DFT results

compound; space group; method; net magnetic moment [μB/atom]
BaMoP₂O₈; P-3m1, trigonal; r2SCAN; 0.17